First-principles data

Compound & Symmetry & Functional & Result & expt. \\
\hline
Tl2P2S6 & Immm, orthorhombic & r²SCAN+rVV10 & density 4.54 g/cm³; E_hull (compound itself excluded from the hull) -44 meV atom⁻¹; cohesive energy 3.44 eV atom⁻¹ & - \\
Tl2SrO2 (thallium strontium oxide) & P-3m1, trigonal & r2SCAN & cell volume per atom 21.3 Å^3/atom & - \\
L12 NbRu3 & Pm-3m & PBEsol & resistivity ρ at 300 K 12.2 μΩ·cm & - \\
Li2GeO3 & Cc, monoclinic & r2SCAN & density 3.56 g/cm³; E_hull (compound itself excluded from the hull) 15 meV atom⁻¹; cohesive energy 4.71 eV atom⁻¹ & Li2GeO3 (Cmc21): density = 3.5 g/cm³ (single crystal, 293 K, ultrasonic velocity) \\
Y2Ni2Ga & Immm & r2SCAN & resistivity ρ at 300 K 30.7 μΩ·cm & - \\
Sr2Sb (strontium antimonide) & I4/mmm, tetragonal & r²SCAN+rVV10 & ΔH_f -1.05 eV atom⁻¹ & - \\
K2AgAs3Se6 & P21/c, monoclinic & r²SCAN+rVV10 & ΔH_f -0.53 eV atom⁻¹ & - \\
RhSbS & P213, cubic & HSE06 & theoretical band gap 1.50 eV & - \\